Computed values

At the r2SCAN+rVV10 level, the reaction C2H5* → C2H5(g) (desorption of a radical) at a surface In atom on InAs (110) surface, otherwise clean (with a bare neighbouring As atom, 1.57 nm² surface cell) (remark: not checked against measurements) shows a desorption energy, ΔE_des of 0.84 eV.